Simulation summary

1. oxygen vacancy (V_O) close to the interface of SnO(001) with amorphous Al<sub>2</sub>O<sub>3</sub>, 2.8 Å into the SnO from interface 2, at a site bonded to 4 Sn: HSE06+D3(BJ) (remark: one site in one model; one charge is only metastable; not converged with the cell's size; this method missed its lab check; includes rebonding) E<sub>T</sub>,vert(+2→+1) − E<sub>V</sub>(SnO) 0.62 eV, Franck-Condon relaxation energy in charge state +1 after the vertical transition from +2 0.75 eV, E<sub>T</sub>,vert(+1→+2) − E<sub>V</sub>(SnO) -0.51 eV, Franck-Condon relaxation energy in charge state +2 after the vertical transition from +1 0.38 eV, total mass-weighted displacement, +2/+1 11.9 amu^½ Å